Calculated properties

[HSE06] MoRu₆Al₅ (Immm): density of states within about 0.4 eV of the Fermi level = 0.301 states/eV per atom
[r2SCAN+SOC] Sn2Si3 (Cm) (remark: doubtful: the average over energy may be far from the value at the Fermi level itself, and can even change the other way): density of states within about 0.4 eV of the Fermi level = 0.063 states/eV per atom